{"compound": "ZnGaInO4", "space_group": "P2/m", "system": "manganese substituting for gallium, Ga and Zn ordered in rows, charge +1, spin 3/2, about Cs symmetry, nucleus: In with 6 O at 2.15 to 2.33 Å, 3.65 Å from the atom with the most spin", "method": "r2SCAN on HSE06 geometries", "remark": "the isotropic part lacks core polarization", "¹¹⁵In isotropic hyperfine constant [MHz]": 9.50, "anisotropic ¹¹⁵In hyperfine interaction constant b (A∥ = a + 2b) [MHz]": 1.05}